FePtPdCo [I-4m2, No. 119] | EAM (force field) | second-order elastic constant C44: 96.97 GPa | Poisson's ratio (Hill): 0.372 | longitudinal acoustic velocity (polycrystalline average): 4.657 km/s | transverse sound velocity vt of the polycrystalline aggregate: 2.101 km/s | Debye characteristic temperature from elastic data: 300.4 K
Hg₂Cd₃S₄Se [I-4m2, No. 119] | MACE-MPA-0 (machine-learned potential) | formation energy per atom: -0.4 eV atom⁻¹
Ni₃AuSn₂ [P3m1, No. 156] | rSCAN | D(E) averaged from about 0.4 eV below to about 0.4 eV above EF: 0.629 states/eV per atom
Ta₁₁Cr [Cmmm, No. 65], +1.6% biaxial strain in the (100) plane | r²SCAN | distance from Cr to its farthest first-shell neighbor: 2.788 Å | strain perpendicular to the (100) plane: -1.934 %
TiTaCo3Ir [R3m] | LDA (remark: doubtful: it includes the strain energy of another functional's geometry) | formation energy per atom: -0.4 eV atom⁻¹
CsAlS₂ [C2/c, No. 15], on the lattice of CsAlSe2 | TASK | effective mass of electrons: 0.44 m0
TiRh₂B₄ [Immm, No. 71] | PBEsol (remark: doubtful) | D(E) averaged from about 0.2 eV below to about 0.2 eV above EF: 0.348 states/eV per atom
Ba3Fe3Si2TaO14 [P321], spins parallel | LC-ωPBE | maximum site-projected spin moment: 4.165 Bohr magnetons
tetragonal perovskite strontium stannate | AM05 | formation energy per atom: -2.3 eV atom⁻¹
MnIr2In4 [R-3m] | PBEsol (remark: not the ground state) | second-order elastic constant C13: 83.32 GPa | second-order elastic constant C33: 224.8 GPa | second-order elastic constant C44: 42.82 GPa | maximum site-projected spin moment: 3.518 Bohr magnetons | Poisson's ratio (Hill): 0.374 | longitudinal acoustic velocity (polycrystalline average): 4.011 km/s
Cs₄RbAgO₂Se [P4/mmm, No. 123] | HSE06 | theoretical density: 4.164 g/cm^3 | nearest-neighbor distance averaged over all atoms: 2.724 Å | a-axis lattice constant: 5.908 Å | c-axis length: 9.550 Å | ⟨d⟩ from the Ag site to its 2 NNs: 2.017 Å
Ca₂Ti₂O₅ [P4/mmm, No. 123] | vdW-DF3-opt2 | lowest optical phonon frequency at Γ (imaginary shown as negative): -120.1 cm-1
Ir₆InAl [P4/mmm, No. 123] | HSE06 | formation energy per atom: -0.2 eV atom⁻¹
GaAlBP3 [Cm] | HSE03 | calculated energy band gap: 1.4 eV
CdTiSeO6 [P-31c], on the lattice of CdTiTeO6 | OFR2 | calculated min. direct gap: 1.768 eV
Ti2Cr2N3 [I4/mmm] | PBEsol | D(E) averaged from about 0.2 eV below to about 0.2 eV above EF: 0.580 states/eV per atom
Cd₂Sn₂Se₃Te [Amm2, No. 38], on the lattice of Pb2Sn2Se3Te | r2SCAN+rVV10 | nearest-neighbor distance averaged over all atoms: 2.740 Å | ⟨d⟩ from the Cd site to its 5 NNs: 3.017 Å
Mg₂STe [Pmc2₁, No. 26] | r²SCAN | calculated energy band gap: 2.7 eV
Na₂ZrSO₆ [R-3, No. 148] | HSE06 | calculated energy band gap: 4.8 eV
PdAg₂Sn₄ [C2/m, No. 12] | optB88-vdW | volume: 24 Å³ per atom
Ni₅Co₂Sn [I4/mmm, No. 139] | PBEsol (remark: without LO-TO splitting) | maximum zone-center phonon frequency (no LO-TO splitting): 281 cm-1
In₆N₅As [P31m, No. 157], -0.8% uniaxial strain along [11-20] | PBEsol | energy relative to the unstrained structure: 0.433 meV atom⁻¹ | tension-positive uniaxial stress: -0.968 GPa
GaAl3N3Sb [P3m1] | HSE06 (remark: doubtful: it includes the strain energy of another functional's geometry) | formation energy per atom: -1.0 eV atom⁻¹
Cr₃PtAu₄ [P2/m, No. 10], +2.4% uniaxial strain along [100] | PBEsol | D(E) averaged from about 0.4 eV below to about 0.4 eV above EF: 0.670 states/eV per atom | maximum site-projected spin moment: 3.370 Bohr magnetons | energy relative to the unstrained structure: 3.856 meV atom⁻¹ | tension-positive uniaxial stress: 3.531 GPa